Relaxed structures from a DFT study of these cases:
- C on O's site with added H near the interface of amorphous Al2O3 on amorphous InGaZn4O7
- C on O's site near the interface of amorphous Al2O3 on amorphous InGaZn4O7

They can include metastable forms and reference structures, such as a clean host or a free molecule. Learned potentials proposed many of the starting structures, and made any amorphous part.

A periodic cell (Al52CGa11In11O154Zn44, charge +1, net moment 1 μB), relaxed in r2SCAN:
273
Lattice="11 0 0 0 11 0 0 0 25.5228" pbc="T T T"
Al 3.632 1.351 0.026
O 5.518 3.851 0.134
Zn 3.586 4.375 0.058
Zn 0.566 1.334 0.185
O 8.584 7.77 0.188
Al 10.678 4.585 0.337
Zn 2.317 6.908 0.267
Zn 5.094 8.646 0.378
Ga 6.658 0.489 0.511
Zn 10.533 7.902 0.467
O 7.013 9.721 0.593
In 7.571 5.833 0.668
O 3.198 8.818 0.761
Zn 8.645 2.28 1.403
O 2.986 5.602 1.43
O 5.996 7.228 1.427
O 3.981 1.849 1.688
O 10.445 1.536 1.817
O 7.786 3.95 2.021
O 6.907 1.335 2.119
O 10.845 4.46 2.126
O 0.83 7.613 2.122
In 5.747 3.166 2.223
In 7.74 8.454 2.162
Zn 4.456 6.532 2.368
Zn 1.329 5.712 2.54
O 8.589 6.554 2.544
Zn 2.35 8.868 2.574
Zn 10.678 10.883 2.779
Ga 3.081 0.944 3.026
O 9.537 9.337 3.03
O 1.686 10.67 3.019
Zn 0.35 2.763 3.163
O 4.889 4.848 3.223
In 8.963 4.782 3.601
Zn 10.52 7.701 3.594
O 3.786 7.924 3.608
O 6.977 9.648 3.691
O 2.181 2.392 3.817
Zn 6.379 0.663 3.897
O 4.419 10.988 3.857
O 5.561 2.509 4.343
Zn 5.22 9.067 4.34
O 1.931 5.452 4.413
In 3.448 3.866 4.58
O 10.22 3.343 4.698
Zn 5.879 5.675 4.667
Ga 8.676 10.022 4.691
O 10.323 0.174 4.803
O 0.974 8.442 4.906
O 9.943 6.327 4.976
Zn 2.597 7.258 5.037
Zn 1.147 10.409 5.027
O 7.614 4.927 5.281
O 6.496 7.352 5.34
O 7.699 0.433 5.478
Zn 4.291 0.517 5.726
In 0.366 4.83 5.745
Zn 9.484 1.6 5.928
Ga 8.232 6.826 5.887
O 8.988 8.681 5.947
O 4.689 4.719 5.969
In 6.492 3.197 6.147
O 2.466 0.112 6.267
O 5.027 9.677 6.258
O 1.815 3.549 6.669
In 10.885 8.097 6.67
O 3.273 7.573 6.814
Zn 5.293 7.839 6.816
O 5.411 1.419 6.989
Zn 1.622 1.623 7.01
Zn 6.612 10.736 7.003
O 8.326 2.605 7.177
O 0.513 6.195 7.414
Zn 3.096 9.526 7.425
O 10.81 1.38 7.615
O 8.671 6.801 7.735
Zn 4.537 5.224 7.811
O 1.067 9.265 7.915
O 5.856 3.833 8.205
Zn 2.21 6.883 8.268
O 5.608 6.745 8.361
Zn 4.542 2.281 8.485
Ga 1.88 3.814 8.523
Zn 9.85 2.787 8.577
O 6.905 9.726 8.614
Zn 0.236 10.823 8.702
Zn 10.078 5.707 8.846
Zn 7.274 2.706 8.86
O 2.669 2.171 8.961
O 3.018 5.136 9.03
Zn 7.185 5.81 8.962
In 8.596 8.547 9.049
O 4.204 9.611 9.193
O 0.25 4.034 9.349
O 8.508 4.5 9.375
Zn 5.672 8.23 9.614
O 9.614 10.24 9.752
O 5.798 1.701 9.943
O 2.37 7.533 10.043
O 10.297 7.193 10.149
Zn 5.584 10.758 10.1
O 8.702 2.126 10.172
O 7.425 7.356 10.328
O 1.283 0.043 10.414
In 2.724 9.498 10.673
Ga 8.5 0.402 10.762
Zn 3.396 5.344 11.005
Ga 0.889 7.22 11.068
In 2.366 1.703 11.167
Ga 8.397 3.798 11.184
Zn 0.343 4.35 11.341
Ga 5.453 2.713 11.427
O 7.034 10.536 11.386
O 3.735 3.357 11.467
O 6.589 4.16 11.483
Zn 10.774 10.084 11.47
O 3.895 0.05 11.587
O 4.977 7.707 11.57
Zn 8.781 7.029 11.711
O 9.591 5.067 11.81
C 4.746 6.546 11.894
O 1.096 8.79 12.031
O 0.641 2.604 12.062
O 1.543 5.744 12.068
O 9.573 0.351 12.294
O 9.329 8.658 12.66
O 8.463 2.745 12.896
Zn 6.337 5.488 12.931
Zn 7.864 9.828 12.995
O 5.636 1.725 13.136
Ga 10.143 1.951 13.069
Al 4.237 0.458 13.268
O 3.014 1.644 13.587
O 8.014 6.301 13.64
Zn 10.923 8.582 13.712
Zn 9.653 5.312 13.775
O 2.943 7.461 13.906
Zn 4.248 3.215 13.976
Al 1.864 6.03 13.981
Ga 7.132 2.487 14.131
Zn 1.476 2.741 14.099
O 2.713 4.432 14.205
Zn 4.761 6.859 14.245
O 0.159 6.699 14.251
O 0.138 1.272 14.405
O 10.59 3.799 14.378
O 6.204 4.092 14.391
O 6.181 8.199 14.387
O 4.189 10.056 14.366
O 7.148 10.583 14.61
O 1.204 9.638 14.772
Al 2.826 8.944 14.872
Al 7.619 7.343 15.041
Al 5.737 9.717 15.324
Al 0.329 -0.001 15.516
O 7.792 1.869 15.737
O 4.403 5.727 15.92
O 9.123 7.803 15.88
O 9.681 10.411 15.936
Al 8.085 0.158 15.97
O 4.468 3.168 16.045
O 1.78 5.961 15.972
Al 10.739 3.766 16.115
Al 2.91 4.41 16.1
Al 5.971 4.753 16.085
Al 0.142 6.718 16.077
O 1.487 3.202 16.221
O 6.91 6.343 16.305
O 3.208 8.407 16.523
O 5.312 0.143 16.593
O 10.085 5.399 16.61
O 6.504 8.96 16.789
O 0.928 0.482 17.016
O 7.411 4.105 17.003
Al 9.765 8.986 16.993
Al 4.805 1.778 17.107
O 0.369 8.216 17.067
O 9.857 2.808 17.238
Al 3.523 6.495 17.402
Al 1.589 1.96 17.522
Al 7.959 2.46 17.544
Al 8.509 5.388 17.545
O 7.747 0.138 17.74
Al 1.964 8.681 17.805
O 3.264 1.529 17.942
O 3.12 4.732 17.868
Al 6.456 7.507 17.868
Al 6.11 10.296 18.045
O 6.117 2.363 18.177
O 5.05 6.543 18.396
O 7.792 6.622 18.623
O 2.449 7.216 18.604
O 9.46 9.45 18.674
O 2.258 10.045 18.838
O 1.095 2.959 18.884
Al 10.195 3.096 19.104
O 9.181 4.593 19.084
O 5.944 8.84 19.109
O 8.774 1.943 19.151
Al 8.959 0.176 19.275
Al 3.349 0.361 19.276
O 5.11 0.178 19.364
Al 2.521 4.191 19.437
Al 5.734 3.104 19.719
O 6.46 4.694 20.042
O 1.159 5.295 20.034
O 3.929 3.114 20.081
Al 5.209 5.941 20.072
O 0.736 8.421 20.124
Al 10.007 8.506 20.063
Al 8.209 5.621 20.17
O 10.684 0.269 20.25
Al 2.033 6.969 20.319
Al 1.193 10.146 20.423
O 9.386 6.979 20.483
O 3.579 5.598 20.61
Al 5.023 8.655 20.603
O 7.748 10.81 20.555
O 2.442 0.436 20.797
Al 6.114 0.373 20.935
O 10.562 3.047 20.933
O 3.29 8.351 20.974
O 5.893 2.103 21.158
O 5.851 7.167 21.192
Al 0.598 4.384 21.412
O 9.518 9.193 21.636
Al 10.752 1.447 21.669
O 5.279 9.995 21.68
Al 4.229 2.658 21.845
O 2.208 3.768 22.048
O 8.362 5.557 22.03
O 1.825 6.633 22.125
Al 9.03 7.306 22.195
Al 8.411 10.488 22.225
O 0.948 10.073 22.359
O 9.237 1.137 22.508
Al 3.292 5.352 22.505
Al 2.348 0.329 22.592
Al 2.957 8.085 22.743
O 3.955 1.166 22.776
O 4.716 4.109 22.799
O 1.067 1.626 22.938
O 10.797 4.825 22.949
O 6.831 0.344 22.956
O 7.634 7.942 23.016
Al 5.973 7.23 23.096
O 4.201 6.854 23.157
Al 8.963 4.586 23.334
O 10.43 7.504 23.282
O 7.561 3.388 23.385
Al 10.617 9.318 23.39
Al 5.062 10.561 23.402
Al 7.902 1.671 23.539
O 3.252 9.854 23.491
Al 0.802 6.362 23.649
Al 1.645 3.277 23.777
O 8.961 9.96 23.892
Al 6.046 4.223 23.985
O 2.29 5.11 24.093
O 5.759 8.881 24.097
O 6.519 5.89 24.222
O 1.915 7.88 24.203
Al 7.717 8.887 24.572
O 3.015 2.742 24.762
Al 2.114 9.572 25.013
O 5.06 0.409 25.081
O 0.388 3.165 25.096
O 9.079 4.758 25.106
O 0.294 9.551 25.1
O 8.019 1.466 25.26
O 0.358 6.151 25.431
O 2.188 0.32 25.505

A periodic cell (Al52CGa11In11O154Zn44, net moment 2 μB), relaxed in r2SCAN:
273
Lattice="11 0 0 0 11 0 0 0 25.5228" pbc="T T T"
O 2.197 0.34 0.044
Al 3.633 1.382 0.044
Zn 3.606 4.407 0.077
Zn 0.575 1.357 0.224
O 5.534 3.879 0.181
Zn 2.357 6.923 0.248
O 8.602 7.823 0.202
Zn 5.116 8.714 0.34
Al 10.696 4.626 0.369
Ga 6.686 0.562 0.478
Zn 10.56 7.934 0.488
O 7.032 9.786 0.571
In 7.587 5.887 0.658
O 3.231 8.838 0.777
O 6.018 7.265 1.425
Zn 8.645 2.353 1.474
O 3.016 5.643 1.45
O 3.969 1.898 1.716
O 10.45 1.594 1.865
O 6.888 1.392 2.125
O 7.769 4.029 2.077
O 0.842 7.648 2.129
In 7.746 8.509 2.123
O 10.864 4.522 2.156
In 5.719 3.219 2.278
Zn 4.488 6.569 2.385
Zn 1.363 5.769 2.561
O 8.681 6.646 2.591
Zn 2.368 8.899 2.587
Zn 10.702 10.925 2.793
Ga 3.058 0.975 3.041
O 9.533 9.398 2.99
O 1.678 10.689 3.043
Zn 0.336 2.828 3.183
O 4.879 4.911 3.323
Zn 10.463 7.704 3.551
O 3.789 7.939 3.635
In 8.922 4.862 3.66
O 6.948 9.611 3.682
O 4.399 0.009 3.844
Zn 6.313 0.645 3.844
O 2.159 2.442 3.814
O 5.495 2.534 4.393
O 1.94 5.502 4.443
Zn 5.25 8.993 4.456
In 3.416 3.88 4.639
Ga 8.651 10.042 4.631
O 10.181 3.407 4.715
O 10.293 0.193 4.809
Zn 5.735 5.782 4.841
O 0.92 8.413 4.882
O 9.925 6.356 5.067
Zn 2.604 7.332 5.087
Zn 1.08 10.365 5.081
O 7.551 5.044 5.309
O 7.669 0.468 5.375
O 6.34 7.414 5.595
Zn 4.29 0.561 5.714
In 0.36 4.876 5.744
Zn 9.413 1.598 5.924
O 8.906 8.685 5.863
Ga 8.116 6.898 5.954
O 4.626 4.683 6.086
O 2.426 0.235 6.177
In 6.437 3.265 6.187
O 5.039 9.785 6.236
O 1.791 3.586 6.618
In 10.757 8.019 6.621
O 3.258 7.736 6.857
Zn 6.645 10.806 6.914
Zn 1.473 1.651 6.967
O 5.397 1.476 7.064
O 8.178 2.497 7.168
Zn 5.344 8.163 7.255
O 0.532 6.201 7.439
Zn 2.835 9.626 7.408
O 10.677 1.48 7.595
O 0.825 9.433 7.627
O 8.663 6.895 7.792
Zn 4.62 5.125 7.961
O 6.192 4.053 8.226
Zn 2.284 6.845 8.237
O 6.762 9.612 8.432
Zn 9.671 2.894 8.534
Ga 1.916 3.826 8.473
O 5.544 6.757 8.547
Zn 4.225 1.243 8.589
Zn 0.03 10.85 8.631
O 2.506 2.103 8.821
Zn 6.944 2.372 8.807
Zn 7.26 5.636 8.835
Zn 10.174 5.753 8.929
O 3.826 10.348 8.964
O 3.037 5.125 9.083
O 0.321 4.006 9.342
In 8.314 8.498 9.266
O 8.727 4.484 9.368
O 9.5 10.166 9.707
O 2.366 7.681 9.922
O 5.657 1.421 9.983
Zn 5.705 10.282 10.011
O 8.531 2.063 10.091
O 10.358 7.166 10.259
O 1.119 10.973 10.281
Zn 5.403 7.111 10.409
O 7.439 7.057 10.508
In 2.789 9.619 10.688
Ga 8.533 0.393 10.797
In 2.136 1.691 10.918
Ga 8.38 3.682 11.122
Zn 3.367 5.104 11.128
Ga 1.009 7.252 11.065
O 4.769 8.846 11.119
Zn 0.313 4.342 11.308
O 7.179 10.318 11.33
O 3.632 3.179 11.36
Zn 10.758 10.021 11.436
Ga 5.328 2.473 11.485
O 6.562 3.889 11.456
Zn 8.94 6.92 11.821
O 3.397 0.316 11.934
O 9.553 4.925 11.851
O 1.557 5.7 12.017
O 1.203 8.816 12.034
O 0.721 2.633 12.085
C 4.837 6.121 12.124
O 9.639 0.406 12.299
O 9.444 8.678 12.591
Zn 5.16 8.228 12.821
Zn 6.496 5.206 12.922
O 8.522 2.712 12.993
Zn 8.064 9.891 13.034
O 5.66 1.528 13.122
Ga 10.277 2.02 13.189
Al 4.197 0.453 13.469
O 8.027 6.211 13.631
Zn 0.046 8.589 13.662
Zn 9.471 4.97 13.844
Al 1.578 5.84 14.012
Zn 4.237 5.873 14.028
O 2.769 7.23 13.988
Ga 7.074 2.388 14.139
Zn 1.893 2.546 14.145
O 10.959 6.7 14.11
O 2.797 4.461 14.201
O 4.267 9.711 14.18
O 0.452 1.139 14.253
O 10.783 3.73 14.345
O 6.309 8.117 14.291
O 6.414 4.063 14.487
O 7.169 10.539 14.597
O 3.364 1.26 14.744
Al 2.83 8.723 14.897
O 1.276 9.544 14.855
Al 7.604 7.166 15.074
Al 5.791 9.593 15.269
Al 0.413 10.968 15.5
O 7.837 1.856 15.784
O 9.704 10.382 15.814
Al 8.13 0.153 15.918
O 1.217 5.625 15.885
Al 10.729 6.737 15.936
O 9.085 7.802 15.871
O 4.407 5.634 15.96
O 1.812 3.071 16.101
Al 0.177 4.091 16.055
Al 3.184 4.199 16.111
Al 5.961 4.502 16.162
Al 4.141 1.434 16.347
O 4.69 3.127 16.282
O 9.745 5.321 16.39
O 6.959 6.131 16.35
O 5.178 10.956 16.43
O 3.164 8.201 16.555
O 6.428 8.789 16.727
O 0.292 8.108 17.043
Al 9.776 9.021 16.959
O 0.737 0.447 17.075
O 10.694 3.016 17.3
O 7.231 3.857 17.29
Al 1.319 2.022 17.494
Al 8.375 5.208 17.541
Al 3.598 6.465 17.483
O 7.62 0.067 17.634
O 3.089 1.407 17.75
Al 7.646 2.145 17.715
O 3.061 4.757 17.837
Al 1.875 8.553 17.811
Al 6.501 7.437 17.916
Al 5.999 10.202 17.92
O 5.091 6.508 18.461
O 7.822 6.537 18.637
O 9.472 9.453 18.645
O 9.102 1.809 18.747
O 2.466 7.164 18.655
O 2.136 9.969 18.785
O 6.409 1.97 18.95
Al 3.2 0.339 19.129
O 1.309 2.824 19.104
Al 10.344 3.121 19.05
O 9.188 4.506 19.073
O 6.06 8.814 19.098
O 4.917 10.964 19.207
Al 9.096 0.147 19.298
Al 2.551 4.118 19.408
Al 5.768 3.193 19.963
Al 9.999 8.473 20.038
O 3.967 3.183 20.124
O 1.224 5.247 20.072
O 6.492 4.78 20.202
Al 8.28 5.578 20.18
Al 5.251 6.045 20.185
O 0.727 8.368 20.154
O 10.704 0.228 20.299
Al 2.078 6.934 20.363
Al 1.208 10.086 20.433
O 7.785 0 20.52
Al 6.094 0.6 20.482
O 9.434 6.934 20.478
Al 5.075 8.837 20.599
O 3.632 5.673 20.702
O 2.455 0.382 20.764
O 10.546 3.03 20.921
O 3.34 8.436 20.998
O 5.861 7.321 21.252
O 5.788 2.111 21.38
Al 0.648 4.311 21.42
O 9.396 9.182 21.555
O 5.402 10.246 21.581
Al 10.759 1.439 21.678
Al 4.12 2.699 21.929
O 2.266 3.736 22.109
O 8.414 5.565 22.056
O 1.861 6.663 22.153
Al 9.036 7.336 22.182
Al 8.365 10.542 22.211
O 0.947 10.054 22.367
O 9.246 1.171 22.521
Al 2.345 0.32 22.57
Al 3.326 5.397 22.56
Al 2.997 8.134 22.757
O 3.868 1.212 22.871
O 1.059 1.626 22.948
O 4.709 4.145 22.876
O 10.855 4.79 22.965
Al 5.984 7.287 23.131
O 7.671 7.92 23.083
O 6.928 0.311 23.204
O 4.218 6.892 23.219
O 10.457 7.527 23.253
Al 5.135 10.708 23.329
O 7.592 3.411 23.435
Al 9.004 4.597 23.359
Al 10.657 9.326 23.43
O 3.276 9.884 23.488
Al 7.954 1.692 23.604
Al 0.822 6.388 23.649
Al 1.627 3.299 23.818
O 9.031 9.965 23.863
Al 6.066 4.241 24.018
O 2.295 5.145 24.124
O 5.772 8.94 24.062
O 1.93 7.919 24.214
O 6.517 5.914 24.255
Al 7.743 8.958 24.555
O 2.977 2.784 24.835
Al 2.151 9.604 25.026
O 5.07 0.472 25.098
O 0.369 3.184 25.133
O 9.101 4.804 25.135
O 0.326 9.576 25.133
O 8.113 1.534 25.333
O 0.37 6.185 25.434

A periodic cell (Al52CGa11In11O154Zn44, charge -2), relaxed in r2SCAN:
273
Lattice="11 0 0 0 11 0 0 0 25.5228" pbc="T T T"
Al 3.602 1.353 0.036
O 5.495 3.871 0.135
Zn 3.554 4.396 0.052
O 8.553 7.746 0.148
Zn 0.54 1.336 0.226
Al 10.659 4.574 0.352
Zn 2.195 6.988 0.424
Zn 5.069 8.617 0.388
Ga 6.623 0.483 0.509
Zn 10.493 7.894 0.485
O 6.992 9.714 0.57
In 7.536 5.785 0.674
O 3.188 8.856 0.784
Zn 8.609 2.256 1.447
O 2.98 5.598 1.431
O 5.981 7.191 1.409
O 3.946 1.84 1.693
O 10.413 1.511 1.824
O 7.739 3.94 2.029
O 6.856 1.337 2.108
O 10.853 4.446 2.132
O 0.889 7.577 2.083
In 7.75 8.422 2.121
In 5.689 3.171 2.279
Zn 4.46 6.488 2.402
O 8.625 6.532 2.503
Zn 1.365 5.648 2.623
Zn 2.389 8.872 2.666
Zn 10.764 10.866 2.822
O 9.575 9.315 2.942
O 1.705 10.649 3.022
Ga 3.069 0.928 3.07
Zn 0.336 2.734 3.173
O 4.854 4.836 3.319
In 8.949 4.768 3.609
Zn 10.546 7.673 3.558
O 3.816 7.887 3.637
O 6.99 9.584 3.641
O 2.159 2.385 3.825
O 4.425 10.948 3.83
Zn 6.336 0.608 3.854
O 5.504 2.473 4.396
Zn 5.301 8.941 4.428
O 1.964 5.441 4.48
Ga 8.699 9.999 4.596
O 10.187 3.299 4.7
In 3.426 3.801 4.724
O 10.35 0.12 4.806
Zn 5.769 5.705 4.808
O 0.984 8.366 4.863
O 9.966 6.3 4.968
Zn 2.646 7.26 5.113
O 7.741 0.459 5.303
O 7.589 4.97 5.259
Zn 1.078 10.3 5.288
O 6.396 7.364 5.484
Zn 4.35 0.492 5.714
In 0.373 4.767 5.773
Ga 8.175 6.839 5.84
O 8.953 8.641 5.823
Zn 9.488 1.592 5.877
O 4.696 4.651 6.104
In 6.492 3.211 6.173
O 5.175 9.748 6.213
O 2.527 0.176 6.284
In 10.801 7.933 6.604
O 1.916 3.532 6.666
O 3.315 7.728 6.869
Zn 6.761 10.807 6.867
Zn 1.554 1.63 6.987
O 5.448 1.419 7.077
O 8.237 2.419 7.156
Zn 5.388 8.096 7.16
O 0.621 6.15 7.427
O 0.82 9.49 7.491
Zn 2.859 9.557 7.548
O 10.762 1.447 7.615
O 8.775 6.795 7.661
Zn 4.719 5.091 7.987
O 6.294 4.015 8.211
Zn 2.381 6.75 8.229
O 6.973 9.681 8.401
Zn 9.734 2.822 8.546
Ga 2.028 3.78 8.534
O 5.681 6.745 8.456
Zn 4.261 1.126 8.58
Zn 7.402 5.595 8.697
Zn 0.138 10.838 8.688
Zn 7.032 2.311 8.769
Zn 10.293 5.668 8.904
O 2.634 2.08 8.968
O 3.143 5.099 9.129
In 8.538 8.476 9.052
O 4.007 10.175 9.101
O 8.83 4.426 9.344
O 0.437 3.973 9.411
O 2.295 7.75 9.832
O 9.588 10.154 9.765
O 5.701 1.438 9.944
Zn 5.836 10.287 9.889
O 8.55 2.008 10.126
O 10.396 7.169 10.158
Zn 5.725 7.021 10.349
O 7.658 7.099 10.322
O 1.31 10.897 10.299
Ga 8.529 0.313 10.852
In 3.003 9.413 10.897
In 2.247 1.632 11.034
Ga 1.004 7.264 11.018
Ga 8.415 3.701 11.1
Zn 3.493 5.275 11.195
O 7.082 10.319 11.348
Ga 5.451 2.53 11.384
O 6.608 3.977 11.407
Zn 0.403 4.341 11.352
Zn 10.881 10.066 11.408
O 3.749 3.253 11.629
Zn 9.001 6.946 11.704
O 4.632 8.107 11.657
O 9.611 4.96 11.825
O 3.596 0.2 11.866
C 4.73 6.593 11.989
O 0.735 2.6 12.149
O 1.54 5.788 12.07
O 1.13 8.767 12.085
O 9.733 0.367 12.241
Zn 6.406 5.591 12.638
O 9.275 8.592 12.721
O 8.48 2.688 12.895
Zn 7.57 9.458 13.01
O 5.679 1.636 13.116
Ga 10.173 1.954 13.1
Al 4.186 0.556 13.466
O 8 6.217 13.665
Zn 10.914 8.595 13.7
Zn 4.243 3.394 13.816
Zn 9.633 5.261 13.776
Al 1.835 6.082 13.954
Zn 4.67 6.895 14.003
O 2.829 7.537 13.996
Ga 7.09 2.52 14.082
Zn 1.54 2.707 14.141
O 3.212 1.749 14.216
O 2.65 4.491 14.233
O 6.124 4.136 14.277
O 0.129 6.692 14.294
O 6.244 8.215 14.299
O 0.16 1.288 14.448
O 10.582 3.78 14.392
O 4.169 10.037 14.422
O 7.137 10.557 14.604
O 1.154 9.662 14.833
Al 2.78 8.988 14.942
Al 7.604 7.29 15.018
Al 5.722 9.713 15.297
Al 0.3 0.025 15.566
O 7.747 1.885 15.721
Al 8.048 0.174 15.943
O 4.367 5.825 15.869
O 9.037 7.824 15.918
Al 5.883 4.755 16.019
O 9.654 10.442 15.963
Al 10.734 3.794 16.117
Al 2.921 4.456 16.102
O 1.784 6.016 16.066
Al 0.144 6.724 16.106
O 4.557 3.332 16.152
O 1.477 3.26 16.258
O 6.876 6.343 16.309
O 5.301 0.197 16.581
O 10.055 5.421 16.618
O 3.147 8.454 16.593
O 6.329 8.934 16.777
O 7.37 4.12 16.947
Al 9.713 9.002 16.993
O 0.874 0.527 17.073
Al 4.802 1.837 17.074
O 0.311 8.227 17.101
O 9.834 2.836 17.225
Al 3.445 6.554 17.35
Al 1.582 2.001 17.521
Al 7.934 2.504 17.504
Al 8.439 5.417 17.499
O 7.708 0.071 17.721
O 3.257 1.558 17.923
O 3.105 4.771 17.882
Al 6.394 7.503 17.85
Al 1.898 8.694 17.854
Al 6.046 10.298 18.016
O 6.128 2.347 18.192
O 4.979 6.584 18.396
O 7.733 6.626 18.622
O 2.401 7.228 18.629
O 9.437 9.456 18.684
O 1.073 2.976 18.9
O 2.211 10.074 18.857
O 8.751 1.929 19.105
Al 10.159 3.103 19.081
O 9.12 4.59 19.058
O 5.954 8.857 19.123
Al 8.908 0.169 19.245
Al 3.31 0.394 19.268
O 5.062 0.17 19.366
Al 2.501 4.22 19.433
Al 5.708 3.103 19.71
O 6.417 4.699 20.033
O 1.124 5.309 20.049
Al 5.165 5.947 20.046
O 3.904 3.114 20.073
Al 8.171 5.628 20.148
O 0.712 8.439 20.137
Al 9.984 8.513 20.062
O 10.651 0.276 20.259
Al 2.009 6.977 20.335
Al 1.16 10.171 20.434
O 9.357 6.984 20.465
O 3.546 5.592 20.613
Al 5.006 8.655 20.595
O 7.725 10.826 20.557
O 2.414 0.456 20.805
Al 6.081 0.368 20.917
O 10.511 3.051 20.919
O 3.277 8.348 20.987
O 5.863 2.097 21.151
O 5.823 7.158 21.179
Al 0.568 4.369 21.408
O 9.492 9.194 21.632
Al 10.717 1.455 21.663
O 5.265 9.99 21.681
Al 4.194 2.652 21.835
O 2.184 3.756 22.032
O 8.349 5.551 22.013
O 1.81 6.643 22.135
Al 9.015 7.299 22.184
Al 8.388 10.492 22.222
O 0.92 10.082 22.367
O 9.21 1.14 22.515
Al 3.267 5.341 22.504
Al 2.318 0.334 22.606
O 3.931 1.16 22.768
O 4.691 4.098 22.791
Al 2.949 8.071 22.763
O 1.035 1.638 22.922
O 10.772 4.815 22.942
O 6.81 0.338 22.965
O 7.612 7.943 22.989
O 4.19 6.831 23.15
Al 5.956 7.215 23.08
Al 8.938 4.583 23.332
O 10.424 7.497 23.261
O 7.533 3.381 23.375
Al 10.597 9.309 23.394
Al 5.037 10.553 23.402
O 3.232 9.841 23.484
Al 7.876 1.667 23.551
Al 0.804 6.356 23.669
Al 1.624 3.275 23.778
O 8.94 9.952 23.886
Al 6.016 4.216 23.983
O 2.254 5.089 24.074
O 5.732 8.862 24.09
O 6.519 5.876 24.185
O 1.924 7.856 24.238
Al 7.686 8.879 24.557
O 3.008 2.745 24.751
Al 2.099 9.565 25.023
O 5.028 0.407 25.072
O 0.376 3.162 25.099
O 9.06 4.733 25.103
O 0.276 9.524 25.095
O 7.99 1.464 25.267
O 2.153 0.332 25.439
O 0.314 6.143 25.422
